DFT results

Crystal; Space group; Case; Functional; Lattice constant a [Å]; Lattice constant c [Å]; Mean distance from the doped site to its 12 nearest neighbours [Å]; Change in volume per atom [%]
AgPd2V; P4/mmm; copper on the palladium site, 1/16 substitution; r²SCAN; 2.759; 7.823; 2.736; -0.611